Calculated properties

monolayer PtS2 on a polar monolayer of α-In2Se3-type Al2Te3, 2×2 on √3×√3 cells, rotated by 30°, the polar layer strained to fit, the polar layer's dipole towards PtS2, which lies on its fourfold side; HSE06 on r²SCAN+rVV10 geometries (remark: not checked against measurements); E_CBM(PtS2) − E_CBM(polar layer) -1.158 eV; lowest conduction-band energy of PtS2 referred to the vacuum on the polar-layer side of the heterostructure -5.681 eV